Simulation summary

BaSr4N2S2 (C2/m) by DFT-HSE06 => calculated band gap 1.67 eV
LiCu2VSe2S2 (P2) by DFT-HSE06 => calculated band gap 1.78 eV